First-principles data

| Compound | Symmetry | Case | measured | Theory | Remark | Result |
|---|---|---|---|---|---|---|
| Ta2Si | I4/mcm | - | formation enthalpy -127 kJ/mol (298 K) | DFT (PBE) | doubtful: it includes the strain energy of another functional's geometry | formation energy -0.55 eV/atom |
| YAgSe2 | P3m1 | (11-20) face, 6.2 Å slab | - | DFT-LDA | - | surface energy 0.70 J/m2 |
| Ga2Al3As2Sb3 | Cm | - | - | DFT-LDA | - | volume 25.7 Å³/atom |
| CsPbBr3 | I4/mcm | (100) face, 11.9 Å slab | - | DFT (PBE) | - | electron affinity 3.25 eV |